{"compound": "RhPtPd4", "system": "(001) film, about 13 Å thick (on the ordered crystal's own axes), with Ni for the outermost Pd", "method": "HSE06 hybrid DFT", "calculated band gap Eg [eV]": 0.00}
{"compound": "BaGaAlTe4", "space_group": "P4/nbm", "method": "DFT (PBEsol)", "Debye temperature (elastic) [K]": 168.0}
{"compound": "Sr7In3O2", "space_group": "P2/m", "system": "point defect Fe_In (next to 2 In and 10 Sr), 1 in 6", "method": "MS-B86bl", "remark": "doubtful: it includes the strain energy of another functional's geometry", "substitution energy [eV]": 2.68}
{"compound": "InAl2As2Sb", "space_group": "P3m1", "system": "point defect Se_As (site 3 of 4), 1 in 12", "method": "r²SCAN+SOC", "remark": "doubtful: it includes the strain energy of another functional's geometry", "substitution energy [eV]": 0.52}
{"compound": "Mg3Pd12Ga", "space_group": "P4/mmm", "system": "point defect Cd_Pd (site 4 of 5), 1 in 24", "method": "HISS", "density of electronic states g(E) within roughly 0.4 eV on either side of the Fermi level [states/eV per atom]": 0.351}
{"compound": "Mg2C3", "space_group": "C2/m", "method": "HSE06 hybrid DFT", "mean atomic volume [Å³ per atom]": 10.8}
{"compound": "TlNO2", "space_group": "P3121", "method": "MACE-MPA-0 (machine-learned potential)", "bulk modulus B0 [GPa]": 22}
{"compound": "(110)-oriented V4MoMn5 surface", "space_group": "P4/mmm", "system": "8.1 Å film", "method": "HISS", "density of electronic states g(E) within roughly 0.2 eV on either side of the Fermi level [states/eV per atom]": 0.414}
{"compound": "VPdNi4", "space_group": "F-43m", "system": "point defect Vac_V×, 24-atom cell, from the pure elements", "method": "r2SCAN meta-GGA", "energy of formation [eV]": 3.58}
{"compound": "(11-20)-oriented Fe2Co3Pd3 surface", "space_group": "P3m1", "system": "6.6 Å film", "method": "r2SCAN meta-GGA", "calculated band gap Eg [eV]": 0.00}
{"compound": "(110)-oriented CaYAgAl surface", "space_group": "F-43m", "system": "12.8 Å film", "method": "r2SCAN meta-GGA", "work function [eV]": 3.40}
{"compound": "CaMgPO4F", "space_group": "C2/c", "system": "point defect V_F×, 32-atom cell", "method": "r2SCAN meta-GGA", "largest displacement of a host atom [Å]": 0.108}